Task: estimate the RPBE result for a single Mo adatom at a close-packed step of Nb(110) (remark: the adatom is metastable, as it's lower once it enters or rearranges the surface; the slab's magnetism may be an artefact).
Answer: step-foot site energy referenced to the terrace -1.019 eV

Task: estimate the DFT (PBEsol) result for a single Cu adatom at a B step (with a triangular microfacet) of Mg(0001) (remark: the adatom is metastable, as it's lower once it enters or rearranges the surface).
Answer: step-foot site energy referenced to the terrace -0.793 eV

Task: estimate the RPBE result for one Cu adatom at the A step of Pd(111), the step with a square microfacet (remark: the slab's magnetism may be an artefact).
Answer: step-foot site energy referenced to the terrace -0.620 eV

Task: estimate the DFT (PBEsol) result for a single Al adatom at an A-type step on Al(111) with Ti in every other edge site (remark: probably depends on the cell's size; the added element's arrangement is assumed).
Answer: step-foot site energy referenced to the terrace -0.869 eV